Computed values

Within DFT (PBEsol), AgAl7 (space group C2/m, No. 12) (pressure: 3 GPa) is found to have a DOS near EF (about ±0.2 eV) of 0.370 states/eV per atom.
ordered In0.75Ga0.25Te (space group P3m1, No. 156) (fixed In3GaSe4 cell) was studied in DFT-LDA, where its DOS near EF (about ±0.2 eV) equals 0.047 states/eV per atom.
ordered PdNiGe0.75Si1.25 (space group Pm, No. 6) was studied in DFT (PBEsol), where its calculated band gap equals 0.0 eV.
Pt3NiGe2Si2 (space group Pm, No. 6) was studied in DFT (PBEsol), where its minimum first-shell coordination distance d_min of Pt equals 2.421 angstrom and its maximum first-shell bond length around platinum equals 3.023 angstrom.
Pt6ZnSn (space group P4/mmm, No. 123) (uniaxial [001] strain of -2.4%) was studied in PET-OMat-S (machine-learned potential), where its mean atomic volume equals 16 Å³/atom.
Within DFT (PBEsol), TaWN2 (space group Cm, No. 8) (+1.6% equibiaxial strain in (001), other strain components zero) is found to have a DOS near EF (about ±0.4 eV) of 0.427 states/eV per atom, an E(ε) − E(0) of 11.20 meV per atom and an average in-plane normal stress (+ tensile, − compressive) of 9.765 GPa.
Within SevenNet-l3i5+D3(BJ) (machine-learned potential), ordered Hf0.5Zr0.5Cl2F2 (space group P2, No. 3) (remark: without LO-TO splitting) is found to have a maximum zone-center phonon frequency (no LO-TO splitting) of 644 cm^-1.
TiCoAl2 (space group R-3m, No. 166) was studied in PET-OMat-S (machine-learned potential), where its C44 equals 45.92 GPa, its Voigt-Reuss-Hill Poisson ratio ν_VRH equals 0.341, its longitudinal acoustic velocity (polycrystalline average) equals 6.028 km s⁻¹, its shear sound speed (polycrystalline) equals 2.958 km s⁻¹ and its elastic Debye temperature θD equals 405.6 K.